Simulation summary

compound & symmetry & system & functional & remark & formation energy [eV per atom] & experiment \\
\hline
Al3In2GaTe3Se3 & - & isolated sheet & r2SCAN meta-GGA & - & -0.61 & - \\
ordered In0.5Ga1.5NAs & Pm & - & SevenNet-l3i5 (machine-learned potential) & - & -0.08 & - \\
FeSi-type ruthenium monosilicide & - & - & DFT (PBEsol) & doubtful: it includes the strain energy of another functional's geometry & -0.68 & RuSi (phase not stated): formation enthalpy -67 kJ/mol (298 K) \\
ordered Cd0.6Zn0.4Te & Imm2 & - & r2SCAN meta-GGA & - & -0.56 & - \\
TiO2 (titanium dioxide) & P3_221 & - & MACE-MPA-0 (machine-learned potential) & - & -3.18 & TiO2 (rutile, P42/mnm): formation enthalpy -218 kcal/mol (298 K) \\
Ga4TeSe2S & Cm & - & MACE-MPA-0+D3(BJ) (machine-learned potential) & - & -0.55 & - \\
HfSnSiGeO8 & Cmm2 & - & r2SCAN meta-GGA & - & -2.46 & - \\
Ga4Al2P5N & C2 & - & r2SCAN meta-GGA & - & -0.58 & - \\
AlB2-type TiB2 & P6/mmm & - & PET-OMAD-S (machine-learned potential) & - & -1.13 & formation enthalpy -72 kcal/mol (298 K) \\
CsCl-type cesium bromide & Pm-3m & - & DFT (PBEsol) & - & -1.91 & formation enthalpy -400 kJ/mol \\
AlCu & R-3m & - & r2SCAN meta-GGA & doubtful: it includes the strain energy of another functional's geometry & -0.12 & AlCu (C2/m): formation enthalpy -9.8 kcal/mol (298 K) \\
InGaAlAs3 & P3m1 & - & DFT (PBEsol) & - & -0.29 & - \\
Sb2Se3 & Pnma & - & r²SCAN+rVV10 & doubtful: it includes the strain energy of another functional's geometry & -0.28 & formation enthalpy -128.7 kJ/mol (298.15 K, weighted average of two determinations, calorimetry) \\
ordered NiGe0.25Si0.75 & R3 & - & AM05 & doubtful: it includes the strain energy of another functional's geometry & -0.44 & - \\
ordered Ta0.5Nb0.5WS4 & - & isolated sheet & DFT (PBEsol) & doubtful: it includes the strain energy of another functional's geometry & -0.97 & - \\
ordered Mg0.5Zn0.25Cd0.25WO4 & C2 & - & DFT (PBEsol) & - & -2.23 & - \\
SiCO4 & Cc & - & DFT (PBE) & - & -1.76 & - \\
SbVTe4 & Pmn21 & - & DFT (PBE) & doubtful: it includes the strain energy of another functional's geometry & 0.02 & - \\
InGaNAs & P3m1 & - & DFT (PBEsol) & - & -0.11 & - \\
ordered Mg0.25Cd0.5Zn0.25Te0.75Se0.25 & P1 & - & DFT (PBEsol) & - & -0.55 & - \\
ordered Sn0.2Si0.3Ge0.5 & C2 & - & PBE+D3(BJ) & doubtful: it includes the strain energy of another functional's geometry & 0.04 & - \\
K2AlInTe4 & I-42m & - & PBE+D3(BJ) & - & -0.76 & - \\
AlInO3 & R3c & - & RPBE & doubtful: it includes the strain energy of another functional's geometry & -2.04 & - \\
moganite (silica) & - & - & r2SCAN meta-GGA & - & -3.06 & SiO2 (alpha, P3121): formation enthalpy -910.94 kJ/mol (298 K) \\
HfFeGe & P-62m & - & DFT (PBEsol) & - & -0.64 & - \\
1T-SnSSe & - & isolated sheet, 1-layer & PET-OMat-S (machine-learned potential) & doubtful: it includes the strain energy of another functional's geometry & -0.35 & - \\
GaAlPSb & P3m1 & - & DFT (PBE) & - & -0.22 & - \\
NiAs2 (nickel diarsenide) & C2/c & - & DFT (PBE) & doubtful: it includes the strain energy of another functional's geometry & -0.14 & - \\
CoAl6 & I4/mmm & - & optB88-vdW & doubtful: it includes the strain energy of another functional's geometry & -0.16 & - \\
Ti3Co3Si2Ge & P-6 & - & DFT (PBE) & - & -0.73 & - \\
LiSc2Pt & Fm-3m & - & r²SCAN+rVV10 & doubtful: it includes the strain energy of another functional's geometry & -0.79 & - \\
LaCuOS & P4/nmm & - & DFT (PBEsol) & - & -2.14 & - \\